DFT results

Formula & Case & Method & Result \\
\hline
gaseous MgCp2⁺ & doublet, cation of: bis(cyclopentadienyl)magnesium & ωB97X-D3(BJ) & shortest center-to-ligand Mg-C distance 2.254 Å; longest Mg–C distance from the central atom to a ligand 2.449 Å; angle subtended at Mg by the centres of the cyclopentadienyl rings 178 deg \\
gaseous Mg(allyl)⁺ & singlet, cation of: (allyl)magnesium & ωB97X-D3(BJ) & shortest center-to-ligand Mg-C distance 2.054 Å; longest Mg–C distance from the central atom to a ligand 2.260 Å \\
gaseous [MgMe2]2 & - & PBE0-D3(BJ) & shortest Mg–C bond distance between the central atom and a ligand 2.083 Å; d$_{max}$(Mg-C), center to ligand 2.244 Å; q$_{IAO}$ of the central Mg 1.46 e; central-atom Mg charge from Bader charge analysis 1.63 e; interatomic distance between the two central atoms 2.709 Å \\